Simulation summary

| Crystal | Space group | Method | Remark | Incompressibility [GPa] |
|---|---|---|---|---|
| WTa2Al | P42/mmc | PET-OMAD-S (machine-learned potential) | doubtful: the cell is unstable against strain in DFT | 193 |
| CsNa2Bi | Fm-3m, #225 | SOGGA | - | 17 |
| SbP3O4F4 | P1, #1 | HSE06+D3(BJ) | - | 15 |
| Zr2Ge | I4/mcm, #140 | HISS | - | 136 |
| YCuNiP2 | I-4m2, #119 | PET-OMat-S (machine-learned potential) | doubtful: the cell is unstable against strain in DFT | 122 |
| YSc2S3 | P-3m1, #164 | WC | - | 110 |
| CoVO3 | Cmcm | PET-OMat-S (machine-learned potential) | - | 112 |
| Na3Au3H4F2 | Cm, #8 | r2SCAN | - | 26 |
| K2SnSeTe | P21/m, #11 | PET-OMat-S+D3(BJ) (machine-learned potential) | - | 15 |
| Cd3Pt6CoNi2 | C2/m, #12 | PBEsol | - | 203 |
| CdHgZn2Te2Se2 | P2, #3 | PBE0 | - | 49 |
| In2Ga3P3As2 | R3m | PBEsol | - | 70 |
| SrThBr6 | R-3, #148 | PBEsol | - | 11 |
| Cu2InSnSb2 | R3m | HSE06 | - | 66 |
| Ga4BAs3Sb2 | R3m | PBEsol | - | 65 |
| LuSc2InN4 | I4/mmm, #139 | PET-OMAD-S (machine-learned potential) | - | 188 |
| Al2IClBr4 | P1, #1 | PET-OMat-S+D3(BJ) (machine-learned potential) | - | 17 |
| RbLiMg3O4 | Cm | SevenNet-l3i5+D3(BJ) (machine-learned potential) | - | 73 |
| K2PbTiTe4 | P2/m, #10 | PBEsol | - | 29 |
| AlInSSe2 | Cc, #9 | PET-OMAD-S (machine-learned potential) | - | 24 |
| NbIrCuPt | Pmmm, #47 | MACE-MPA-0 (machine-learned potential) | - | 255 |
| MgZrRh | P4/nmm, #129 | PBEsol | - | 89 |
| W2Mo2SeS7 | P1, #1 | GFN1-xTB (tight binding) | doubtful: it relaxed to a cell whose proportions differ from the given one's by over 8% | 57 |
| Ti4AuIn3 | P4/mmm, #123 | PBEsol | - | 117 |